DFT results

Crystal; System; Method; Length of its O-Al bond to the surface (before the kick) [Å]; O-H bond length within the group (before the kick) [Å]; Total Bader charge of the group (before the kick) [e]; Bader charge of the kicked O (before the kick) [e]; Mean Bader charge of the Al bonded to it (before the kick) [e]
hydroxylated α-Al2O3(0001), with 5.1 terminal OH and 5.1 bridging OH per nm²; recoil ejection of OH from the surface, kick along the outward normal to the group OH as a whole, which has 1 O-Al bond to the surface and whose O lies 0.61 Å below the highest atom, 1.37 nm² cell at 0 K; r2SCAN meta-GGA; 1.70; 0.96; -0.82; -1.45; 2.47